{"formula": "Ti2TaNbCo2Al10", "sg": "I4/mmm", "xc": "r²SCAN", "ΔHf [eV atom⁻¹]": -0.26}
{"formula": "tetragonal BaTiO3", "sg": "P4mm", "xc": "GGA-PBEsol", "ΔHf [eV atom⁻¹]": -3.23, "observed": "formation enthalpy -1659.8 kJ/mol, or -3.4405 eV/atom (298 K)"}
{"formula": "Mn3Si", "sg": "Pm-3n", "xc": "MACE-MPA-0 (machine-learned potential)", "ΔHf [eV atom⁻¹]": -0.31, "observed": "Mn3Si (Fm-3m): formation enthalpy -137 kJ/mol (298 K)"}
{"formula": "Ca2Ir4CdSi3", "sg": "P-4m2, tetragonal", "xc": "SevenNet-l3i5 (machine-learned potential)", "ΔHf [eV atom⁻¹]": -0.67}